Calculated properties

| formula | symmetry | functional | E_f [eV per atom] |
|---|---|---|---|
| Li3SbS4 | I-42m | HSE06 | -0.95 |
| CoNiSi | Pnma, #62 | r2SCAN | -0.42 |
| hexagonal cesium magnesium trichloride | - | r²SCAN0 | -2.31 |
| SrTi(BO3)2 | R-3 | r2SCAN | -3.05 |